Calculated properties

CaSiF6 (R-3), neutral V_Si / r2SCAN+rVV10 / change in net magnetic moment per vacancy: 0.00 μ_B
Ag2SiF6 (P-3m1) / HSE06 hybrid DFT / calculated energy band gap: 4.5 eV
In2Zn2O5 (R3m) / an optimally tuned hybrid with spin-orbit coupling / calculated energy band gap: 3.0 eV; vs experiment: In2Zn2O5 (phase not stated): band gap 2.9 eV (3.6e+20 carriers per cm³)
CdZn15Ti16O48 (R3) / r2SCANh / cell volume per atom: 10 Å³ per atom